DFT results

| formula | case | method | remark | result |
|---|---|---|---|---|
| amorphous SiO$_2$ with free OH at a surface density of 1.4 groups/nm² | one impact of a neutral 15 eV Ar atom, incident along the normal, aimed at a point 0.1 Å from the middle of the widest gap between the top atoms, on a line that passes 0.78 Å from O 3.4 Å below the top and 1.48 Å from Si 3.7 Å below the top, slab at 0 K | PBEsol molecular dynamics | not checked against measurements; one trajectory, not a mean; a learned potential made the glass | reflected Ar kinetic energy 1.70 eV; fraction of incident energy retained by the reflected Ar 11.3 % |
| F/Si(100)-(2×1) (two F per dimer, one on each atom) | one impact of a neutral 25 eV Ar atom, incident along the normal, on a line that passes 1.28 Å from F 1.5 Å above the top and 1.26 Å from Si at the top, slab at 0 K | r2SCAN molecular dynamics | not checked against measurements; one trajectory, not a mean | reflected Ar kinetic energy 1.74 eV; fraction of incident energy retained by the reflected Ar 7.0 %; exit angle of the scattered Ar from the surface normal 29 degrees; angular deflection of the scattered argon from its initial direction 151 degrees |
| NH$_2$/NH-terminated amorphous Si$_3$N$_4$ after structural rearrangement | one impact of a neutral 50 eV Ar atom, incident along the normal, on a line that passes 1.12 Å from N 4.2 Å below the top and 0.41 Å from Si 5.2 Å below the top, slab at 0 K | r2SCAN molecular dynamics | not checked against measurements; one trajectory, not a mean; a learned potential made the glass | reflected Ar kinetic energy 2.74 eV; fraction of incident energy retained by the reflected Ar 5.5 %; exit angle of the scattered Ar from the surface normal 31 degrees; angular deflection of the scattered argon from its initial direction 149 degrees |
| (0001) surface of graphite | one impact of a neutral 14 eV Ar atom, incident at 45° from the normal, on a line that passes 1.90 Å from C at the top and 1.47 Å from C at the top, slab at 0 K | r2SCAN molecular dynamics | not checked against measurements; one trajectory, not a mean | reflected Ar kinetic energy 6.30 eV; fraction of incident energy retained by the reflected Ar 45.0 %; exit angle of the scattered Ar from the surface normal 58 degrees; angular deflection of the scattered argon from its initial direction 77 degrees |
| clean W(110) | one impact of a neutral 35 eV Ar atom, incident along the normal, aimed at a point 0.1 Å from the highest W atom, on a line that passes 0.10 Å from W at the top and 1.48 Å from W 2.1 Å below the top, slab at 0 K | RPBE molecular dynamics | not checked against measurements; one trajectory, not a mean | reflected Ar kinetic energy 17.23 eV; fraction of incident energy retained by the reflected Ar 49.2 % |
| surface-fluorinated monoclinic HfO$_2$($\bar{1}$11) (F areal density 18.3 nm⁻²) | one impact of a neutral 35 eV Ar atom, incident along the normal, on a line that passes 1.14 Å from F 1.0 Å above the top and 1.30 Å from Hf 0.5 Å below the top, slab at 0 K | r2SCAN molecular dynamics | not checked against measurements; one trajectory, not a mean | reflected Ar kinetic energy 4.75 eV; fraction of incident energy retained by the reflected Ar 13.6 %; exit angle of the scattered Ar from the surface normal 15 degrees; angular deflection of the scattered argon from its initial direction 165 degrees |